According to LAK, D022 TiAl3 (space group #139) has a heat of formation of -0.43 eV/atom. Experiment gives it a formation enthalpy of -34 kcal/mol, or -0.369 eV/atom.

According to PET-MAD-S 1.6 (machine-learned potential), TaVSi2 (space group R-3m) has a heat of formation of -0.05 eV/atom.

At the LDA level, Pd5SnTe2 (space group I4/mmm) (remark: doubtful: it includes the strain energy of another functional's geometry) shows a heat of formation of -0.39 eV/atom.

At the MS-PBEl level, YPtPdIn (space group P63mc) (remark: doubtful: it includes the strain energy of another functional's geometry) shows a heat of formation of -0.94 eV/atom.

At the PBEsol level, Sr2Pd4ZnPb3 (space group #115) shows a heat of formation of -0.47 eV/atom.

At the PET-OMat-S (machine-learned potential) level, NbRuMo6 (space group #123) shows a heat of formation of 0.04 eV/atom.

At the SCAN level, Cu2HgSiSe4 (space group #121) (remark: doubtful: it includes the strain energy of another functional's geometry) shows a heat of formation of -0.32 eV/atom.

At the PBEsol level, Mg4ZnSe2Te3 (space group Cm) shows a heat of formation of -0.85 eV/atom.

At the r²SCAN level, Cr6FePt5 (space group Immm) (remark: doubtful: it includes the strain energy of another functional's geometry) shows a heat of formation of -0.15 eV/atom.

According to PBEsol, La2Rh4CuBi3 (space group #115) has a heat of formation of -0.45 eV/atom.

At the LDA level, CrPt6Pb (space group #123) (remark: doubtful: it includes the strain energy of another functional's geometry) shows a heat of formation of -0.07 eV/atom.

According to vdW-DF2, K3RhO4 (space group #139) (remark: doubtful: it includes the strain energy of another functional's geometry) has a heat of formation of -1.45 eV/atom.

At the r²SCAN level, Rb3ErV2O8 (space group P-3m1) (remark: not the ground state) shows a heat of formation of -2.86 eV/atom.

According to r²SCAN+rVV10, TiMnTe8 (space group #89) (remark: doubtful: it includes the strain energy of another functional's geometry) has a heat of formation of -0.25 eV/atom.

At the MACE-MPA-0 (machine-learned potential) level, Ni6CuCo (space group #123) shows a heat of formation of 0.01 eV/atom.

At the WC level, CrFePt6 (space group #123) (remark: doubtful: it includes the strain energy of another functional's geometry) shows a heat of formation of -0.22 eV/atom.

At the LDA level, Sr4Sn3Si (space group #25) (remark: doubtful: it includes the strain energy of another functional's geometry) shows a heat of formation of -0.72 eV/atom.

At the PBEsol level, IrPtSi2 (space group #26) shows a heat of formation of -0.79 eV/atom.

According to PBEsol, BaTl2Se2O8 (space group R-3m) has a heat of formation of -1.27 eV/atom.

According to WC, Sr2Au3ZnGa4 (space group #115) (remark: doubtful: it includes the strain energy of another functional's geometry) has a heat of formation of -0.58 eV/atom.

According to PET-OMat-S (machine-learned potential), VMoN2 (space group #187) has a heat of formation of -0.85 eV/atom.

According to PET-OMat-S (machine-learned potential), Sr2CaRhS6 (space group #14) has a heat of formation of -1.24 eV/atom.

At the LDA level, CdGeIn2O5 (space group #156) (remark: doubtful: it includes the strain energy of another functional's geometry) shows a heat of formation of -1.40 eV/atom.

According to LDA, CdHg2ZnO4 (space group Cmmm) has a heat of formation of -1.19 eV/atom.

At the LDA level, KIF (space group #139) shows a heat of formation of -2.05 eV/atom.

At the HSE06 level, V3CrC4 (space group #123) shows a heat of formation of -0.23 eV/atom.

At the LDA level, CsMnNiCl6 (space group #149) (remark: doubtful: it includes the strain energy of another functional's geometry) shows a heat of formation of -1.17 eV/atom.

According to MACE-MPA-0 (machine-learned potential), MgHgMn2Te4 (space group #160) (remark: not the ground state) has a heat of formation of -0.34 eV/atom.

According to SCAN, Pb2GeO4 (space group #62) (remark: doubtful: it includes the strain energy of another functional's geometry) has a heat of formation of -1.52 eV/atom.

At the BLYP level, Y4PdGa3 (space group Imm2) (remark: doubtful: it includes the strain energy of another functional's geometry) shows a heat of formation of -0.70 eV/atom.

At the WC level, Lu6PdIn2 (space group #189) (remark: doubtful: it includes the strain energy of another functional's geometry) shows a heat of formation of -0.42 eV/atom.

At the rev-vdW-DF2 level, Al3B4N4P3 (space group #44) shows a heat of formation of -0.44 eV/atom.